Simulation summary

[r2SCAN+rVV10] AlGaNAs in Cm, Cm order with 56% unlike pairs (remark: doubtful: it includes the strain energy of another functional's geometry): E_rel (reference: Cm ordering, 67% unlike pairs) = -25.23 meV per atom